{"compound": "AgTeSe2", "space_group": "I4/mmm", "method": "revPBE+D3(BJ)", "remark": "doubtful: the cell and its end members may not have kept one structure", "ΔE_mix vs. Im-3m AgTe3 and Im-3m AgSe3 [meV atom⁻¹]": -20.73}